Simulation summary

α-cristobalite-type SiO₂(101) with a surface OCH₃ concentration of 4.9 × 10¹⁸ m⁻², surface O atom (bonded to Si, and to Al of the adsorbate; 1.3 Å below the adsorbate-free surface's top heavy atom) beside reacted AlMe3 (split into C2H6Al (on O) and C2H6 (with CH3 from the slab, with no bond to the surface)), areal coverage of 0.61 per square nanometer
functional: r²SCAN+rVV10
remark: other products may be lower
O-Si bond distance: 1.59 Å
O–Al(ads) bond length: 1.75 Å